DFT results

W on Hf's site next to a vacancy of Hf in monoclinic HfO2 (space group P21/c) was studied in PBE0 (remark: the host may rearrange around W_Hf–v_Hf(+1); W_Hf–v_Hf can rearrange into a lower defect; the host may rearrange around v_Hf(-1)), where its Eb for W(Hf) (q = +2) + V(Hf) (q = -1) -> (W(Hf)-V(Hf)) (q = +1) (energy cost of separating the pair) equals 0.93 eV.